First-principles data

| Crystal | Symmetry | Case | Functional | Remark | Result |
|---|---|---|---|---|---|
| single adatom of Mo on Co(0001) with one quarter of its top-layer sites taken by Bi | - | - | r²SCAN+rVV10 | this method missed its lab check on metal adatoms; the adatom is metastable, as it's lower once it enters or rearranges the surface; the added element's arrangement is assumed | energy of adsorption from the free atom (negative for stable adsorption) -3.123 eV |
| TiAl | P4/mmm | interstitial B, most stable site, B next to 2 Al and 4 Ti | r2SCAN | run without spin, though r2SCAN would give the crystal moments; rough, from a coarse k-mesh | relaxation volume 9.5 Å³ |
| (2×1)-reconstructed Si0.5Ge0.5(100) with each dimer atom capped by a single H | - | O atom (in C5H9O2; bonded to C, and to Si of the surface; accepting an H bond from O) of reacted acetylacetone (enol) (turned into C5H9O2 (with H from the slab, on Si)), surface coverage 0.82 nm⁻² | HSE06 ΔSCF on r²SCAN+rVV10 geometries | not checked against measurements; one random arrangement of the alloy; other products may be lower | ΔEB(O 1s) vs. C-bound O in Hacac(g) -0.92 eV |
| bare (001) surface of C54-TiSi2 | - | W atom (bonded to 6 F, and to 2 Si and Ti of the surface) of intact adsorbed WF6, surface coverage 0.64 nm⁻² | PBEsol ΔSCF on r²SCAN+rVV10 geometries | its lab check passed, but had no case like this; the thin slab distorts; the surface is metastable, as it has a lower form; its calibration, in a metal, may not carry over; at best metastable, as a reacted form is lower; less sure for a transition metal in a compound | W 4f7/2 binding energy (referenced to the Fermi level, calibrated to one measured line) 33.19 eV |
| amorphous mixed oxide of indium, gallium and zinc in the atomic proportions 2:1:2 | - | In atom (bonded to 5 O; 2.68 Å from the defect) at interstitial H (charge -1; as H on metal; nearest metals Zn at 1.7 Å, Zn at 1.7 Å, In at 2.7 Å, In at 3.2 Å and Zn at 3.4 Å) | HSE06 on r²SCAN geometries | such values missed their lab check, which had only other elements; a learned potential made the glass; usually not the lowest form at this charge | ¹¹⁵In C_Q -202 MHz |
| the gas-phase reaction TiHI3 → TiI2 + HI | - | - | CCSD(T)//PBE0-D3(BJ) | not checked against measurements | reaction enthalpy at 298 K 217.6 kJ mol⁻¹ |
| wet-chemical oxidation of the Ge-Si bond in native-oxide-capped SiGe (Ge(OSiH3)(SiH3)2-SiH3 cluster) by aqueous H2O2 | - | 3 more waters included explicitly, 1 mol dm⁻³ etchant, oxidation proceeds stepwise | PBE0-D3(BJ)/SMD//B3LYP-D4 | this method missed its lab check; ωB97M-V's barriers for Ge and SiGe are far above those from measured etch rates | largest free energy barrier at 25 °C measured from the reactants or any preceding minimum 98.1 kJ mol⁻¹; log₁₀(k_TST/s⁻¹) per bond (25 °C, [etchant] = 1 M) -4.4 |
| Si at the Σ3 (111)[1-10] symmetric tilt grain boundary in bcc Mo | - | one solute atom per 0.69 nm² | PBEsol | only its sign in r2SCAN was checked against measurements | solute-induced change in the work of separation per solute atom in the Rice-Wang model, lowest-energy site on either fracture surface (negative = embrittling) -0.29 eV |
| polar orthorhombic (Pca21) HfO2 with Al on 6.25% of the cation sites and compensating vacancies on 1.56% of the O sites | - | (001) film at -1% biaxial strain, one quasi-random Hf30Al2O63 cell, lowest unconstrained path found for polarization reversal in 32 formula units | r2SCAN | not checked against measurements; the path passes a structure below both polar states | ferroelectric switching barrier 40.8 meV per formula unit |
| glassy InGaZnO4 | - | O atom (bonded to 1 In and 3 Ga; 2.30 Å from the defect) at an O vacancy holding one H (charge -1; as H on metal; the missing O was bonded to 2 Ga and 1 Zn; nearest metals Ga at 1.9 Å, Zn at 2.1 Å, Ga at 2.7 Å, Ga at 3.1 Å and Zn at 3.4 Å) | r2SCAN | such values missed their lab check; a learned potential made the glass; it may ionize in a larger cell; metals trap two of the electrons, and in HSE06 such forms are almost never as stable as charge +1 | ¹⁷O quadrupole coupling C_Q (eQV_zz/h) -2.61 MHz; quadrupolar asymmetry parameter ηQ 0.44 |
| 6-atom Co cluster on bare distorted cubic TaN(100) | - | most stable of the structures adsorbed flat | PBEsol | a soft, vacancy-free slab, unlike the real crystal; the flat form isn't level | min. d(Co–Co), intracluster 2.23 Å; shortest adsorbate–N(surface) distance 1.80 Å; Bader net charge on the supported cluster (positive = electron-deficient) -0.78 e; net spin magnetization of the cluster by Hirshfeld partitioning 5.4 μ_B; binding energy of the cluster to the surface, relative to the free cluster in the same frozen geometry (positive if bound) 12.18 eV |
| AlCl3 adsorbed on Al/Ir-terminated IrAl(110) | - | - | RPBE//rev-vdW-DF2 | the same calculation in rev-vdW-DF2 missed its lab check | adsorption energy ΔE_ads (exothermic negative) -1.08 eV; E_f [reference phases: Al(s), HCl(g), H2(g)] -3.97 eV |